FeAlGe in No. 131, cobalt incorporated on the iron sublattice, substitution level 1/8
functional: MACE-MPA-0 (machine-learned potential)
energy of substitution: -0.4 eV

BaSbGaS4 in No. 11, zinc incorporated on the gallium sublattice, substitution level 1/4
functional: PBEsol+D3(BJ)
remark: doubtful: it includes the strain energy of another functional's geometry
energy of substitution: 1.4 eV

TaMoS3Se in No. 8, iodine incorporated on the sulfur sublattice (site 1 of 3), substitution level 1/18
functional: PET-MAD-S 1.6 (machine-learned potential)
remark: doubtful: it includes the strain energy of another functional's geometry
energy of substitution: 0.9 eV

La2Pt3AgSn4 in No. 115, bismuth incorporated on the tin sublattice (site 2 of 3), substitution level 1/16
functional: DFT-HSE06
energy of substitution: 0.9 eV

Sr3SiO5 in P4/ncc, In substituting for Sr (6-fold site), 1 in 12
functional: DFT (LDA)
remark: doubtful: it includes the strain energy of another functional's geometry
energy of substitution: 4.9 eV

chalcopyrite AgInS2 in I-42d, Hg substituting for In, 1 in 10
functional: PET-OMat-S (machine-learned potential)
energy of substitution: 1.6 eV

RuSn2 in I4/mcm, Cd substituting for Ru, 1 in 8
functional: r2SCAN+SOC
remark: doubtful: it includes the strain energy of another functional's geometry
energy of substitution: 0.4 eV

InGa4AlSb6 in P2, P substituting for Sb (next to 1 Al, 2 Ga and 1 In), 1 in 24
functional: DFT-HSE06
remark: doubtful: it includes the strain energy of another functional's geometry
energy of substitution: -0.2 eV